Calculated properties

We ran r²SCAN50 on Cd$_2$ZnO$_3$ (Cc, monoclinic) (at 2.5 GPa) and found that its volume is 13.9 Å³/atom.
When CdZnSi2SbP3 (P1) is calculated with PBEsol, the volume is 21.7 Å³/atom.